{"compound": "orthorhombic (Pca2_1) Hf₀.₅Zr₀.₅O₂(001) ferroelectric capacitor with Mo(110) electrodes at zero bias", "system": "8 cation planes thick, ordered alloy, bcc Mo strained to fit the film, abrupt single-domain model, polarization counted from cubic fluorite, with Ta in place of all the outermost cations and 1/2 O added for each outermost cation at its top interface, polarized toward the top interface, planes counted from the interface that the polarization points away from", "method": "r2SCAN+rVV10", "remark": "not checked against measurements", "mean cation Bader charge in cation plane 1 [e]": 2.44, "mean cation Bader charge in cation plane 2 [e]": 2.67, "mean cation Bader charge in cation plane 3 [e]": 2.67, "mean cation Bader charge in cation plane 4 [e]": 2.67, "mean cation Bader charge in cation plane 5 [e]": 2.67, "mean cation Bader charge in cation plane 6 [e]": 2.67}